crystal & case & theory & remark & result \\
\hline
(2×2)-O/Ru(0001) (0.25 ML, hcp hollow) & C atom (bonded to 3 H and N; C-N 1.42 Å; one of 2 alike) of intact adsorbed HfCp(NMe2)3, at a coverage of 0.99/nm² & r2SCAN on r2SCAN+rVV10 geometries & - & ground-state partial charge on C from Bader analysis 0.38 e; final-state Bader charge of C, including the core-hole charge -0.73 e; increase in the adsorbate's Bader electron population with the core hole (an overestimate of the charge transfer) 0.54 \\
non-crystalline SiO$_{2}$ carrying 4.1 OH per nm² of surface & C atom (in a molecule with no bond to the surface; bonded to 3 H and Si; one of 3 alike) of intact adsorbed SiMe3(OEt), at a coverage of 0.69/nm² & r2SCAN on r2SCAN+rVV10 geometries & one small patch, and a learned potential made the glass; the surface is metastable, as it has a lower form & ground-state partial charge on C from Bader analysis -0.77 e; final-state Bader charge of C, including the core-hole charge -1.40 e; increase in the adsorbate's Bader electron population with the core hole (an overestimate of the charge transfer) 0.05; initial-state ΔBE(C 1s) range across like atoms (max − min) 0.19 eV \\